Formula, Space group, Method, Result
Y3RhIr2In2Ge, Amm2, DFT-r2SCAN, "ħω_p (intraband, unscreened) 3.24 eV; lowest principal unscreened plasma frequency 2.52 eV; lowest plasmon energy ħω_pl 14.07 eV; plasmonic figure of merit −ε′/ε″ at 633 nm 0.02; fraction of incident sunlight absorbed by an opaque specimen 43 %; luminous transmittance T_lum for a 10 nm thin film 29 %"
ZnLaGeO, P4/nmm, DFT-r2SCAN, "ħω_p (intraband, unscreened) 3.91 eV; lowest principal unscreened plasma frequency 1.08 eV; lowest plasmon energy ħω_pl 1.63 eV; width Δ(ħω) of the transparency band above the plasmon 0.72 eV; fraction of incident sunlight absorbed by an opaque specimen 56 %; luminous transmittance T_lum for a 10 nm thin film 60 %"
NiGaS2, R3m, DFT-r2SCAN, "ħω_p (intraband, unscreened) 3.19 eV; lowest principal unscreened plasma frequency 1.91 eV; lowest plasmon energy ħω_pl 1.51 eV; width Δ(ħω) of the transparency band above the plasmon 0.00 eV; fraction of incident sunlight absorbed by an opaque specimen 62 %; luminous transmittance T_lum for a 10 nm thin film 57 %"
CaCu4As2, P42/mnm, DFT-r2SCAN, "ħω_p (intraband, unscreened) 3.19 eV; lowest principal unscreened plasma frequency 2.61 eV; lowest plasmon energy ħω_pl 16.02 eV; fraction of incident sunlight absorbed by an opaque specimen 52 %; luminous transmittance T_lum for a 10 nm thin film 23 %; spectral width of the hyperbolic regime 0.05 eV"